First-principles data

The (100) surface of PdPtGe2 in Pmn21 (7.3 Å film) was studied in r2SCAN, where its vacuum work function equals 4.68 eV.
A (111) film of NbIr3 (about 9 Å thick, with Rh for the outermost Ir) was studied in PBEsol, where its vacuum work function equals 5.01 eV.